Computed values

Formula & Space group & Case & Theory & Remark & Result \\
\hline
YFe5B2(121) & Immm, orthorhombic & - & DFT-r2SCAN & - & workfunction 4.0 eV \\
LaTeI & Pnma, orthorhombic & wavelength: 193, thickness: 2000, diameter: 50, bias: 3, gap: HSE06, bands: semilocal & HSE06, with r²SCAN's spin-orbit correction & - & calculated photodiode Eg 2.55 eV \\
Cd3ZnSe4 & I-42m & temperature: 300 & DFT-r2SCAN & - & c-axis lattice thermal conductivity at room temperature from the Boltzmann transport equation with r2SCAN 5.23 W/(m K) \\
NaInO2 & R-3m, rhombohedral & - & DFT-r2SCAN & - & crystal density 5.70 g/cc; formation energy with respect to competing phases -171 meV/atom; cohesive energy 4.17 eV atom⁻¹ \\
Mn3FeS6 & R-3 & - & DFT-r2SCAN & - & phonon mean free path at 50% cumulative lattice thermal conductivity at room temperature (BTE, r2SCAN) 17.4 nm; r2SCAN BTE 4ph share of heat-carrying phonon scattering at room temperature 5.0 % \\
Ba4Sn2Bi5 & P2/m, monoclinic & - & r²SCAN, from the optical spectrum & - & free-carrier plasma frequency ωp 3.47 eV \\
Y6As5(131) & C2/m, monoclinic & - & DFT-r2SCAN & - & workfunction 3.4 eV \\
Sb4Te3 & R-3m, rhombohedral & - & HSE06, intrinsic part, bands filled at 300 K & - & spin-Hall conductivity (SHC) at the HSE06 level 200 ħ/e S/cm; collinear spin Hall conductivity from HSE06 with spins parallel to the spin current 63 ħ/e S/cm \\
Hf2Ge & I4/mcm, tetragonal & - & DFT-r2SCAN & - & net transport spin polarization along the majority-spin direction 0.00 %; lowest intraband plasma frequency over all polarization directions 2.88 eV; maximum plasma frequency over all directions 5.12 eV; ρλ product 19.3 10⁻¹⁶ Ω m²; ρλ along the best axis 11.1 10⁻¹⁶ Ω m²; ρλ figure of merit along the least favorable axis 30.5 10⁻¹⁶ Ω m² \\
BaPd2Cd9 & I41/amd, tetragonal & - & DFT-r2SCAN & - & ΔEf -0.3 eV atom⁻¹ \\
Sc3FeAl3Ge2 & P-62m & - & r²SCAN, with independent particles & - & imaginary refractive index k of the film at 365 nm 2.87; film n at 365 nm 2.96 \\
Ba4LaO5 & I4 & - & phonons alone in r²SCAN, at 300 K & - & electron MFP at room temperature (r²SCAN, incl. SOC correction if any) 7.1 nm; electron-phonon resistivity ρe-ph at room temperature 49.33 μΩ-cm \\
Ba6Cd2Zn(153) & Fmmm, orthorhombic & - & DFT-r2SCAN & - & surface formation energy 0.4 J/m2 \\
Ba2ZnSb2 & Ibam, orthorhombic & - & derived from AMSET without the carriers' screening of phonons (r²SCAN's bands fitted to HSE06's, with spin-orbit coupling), and from the phonons' Boltzmann equation (r²SCAN+rVV10) & - & maximum p-type thermoelectric figure of merit at 900 K (κL scaled from 300 K) 1.04 \\
Zn2GaO2N & Cmc21 & - & DFT-r2SCAN & - & calculated Eg^dir 1.57 eV \\
Hf2ZrC2 & C2/m, monoclinic & - & DFT-r2SCAN & - & average volume per atom 15 Å³ per atom \\
Tl2Ag2SnTe4 & Fmm2, orthorhombic & - & perturbation theory (r²SCAN) & - & clamped-ion permittivity ε∞ used for AMSET transport calculations 12.2 \\
Ca2AuTaO6 & P21/m & (12-1) surface & DFT-r2SCAN & - & surface formation energy 1.1 J/m2 \\
BeAs2(100) & I4122, tetragonal & - & DFT-r2SCAN & - & surface formation energy 0.4 J/m2 \\
HfTe & P4/nmm & - & optB86b-vdW & - & average volume per atom 24 Å³ per atom \\
Sc2SiTe & I41/amd, tetragonal & - & DFT-HSE06 & - & crystal density 4.43 g/cc; formation energy with respect to competing phases 100 meV/atom \\
AlVO3 & R-3 & temperature: 300, mass of: V, mass: 27.0 & Boltzmann equation in the hybrid HSE06, with V's mass set to 27 & without scattering by spins & ⟨κl⟩ (300 K, BTE, HSE06, one element assigned a different mass) 25.53 W/(m K); largest eigenvalue of the κl tensor at room temperature (Peierls–Boltzmann equation, HSE06, mass of one species rescaled) 25.95 W/(m K); HSE06 Boltzmann-transport lattice thermal conductivity κl along the poorest-conducting direction at room temperature after mass substitution on one element 25.08 W/(m K); ratio of maximum to minimum directional lattice thermal conductivity at room temperature from the Boltzmann transport equation with HSE06 and a modified atomic mass for one element 1.03; average isotopically pure lattice thermal conductivity at room temperature (BTE, HSE06, atomic mass of one element changed) 25.56 W/(m K); lattice thermal conductivity along the a axis at room temperature from the Boltzmann transport equation using HSE06, with the mass of one element altered 25.36 W/(m K) \\
Hf6CO & P-31c & - & phonons alone in r²SCAN, at 300 K & - & electron MFP at room temperature from r²SCAN 9.0 nm \\
CrVO4-type TiPO4 & - & - & DFT-HSE06 & - & phonon mean-free-path at a normalised accumulated thermal conductivity of 0.5 at room temperature (Peierls–Boltzmann equation, HSE06) 37.4 nm; relative weight of the four-phonon channel in the scattering of phonons that carry heat, from HSE06-based Boltzmann transport at room temperature 4.5 % \\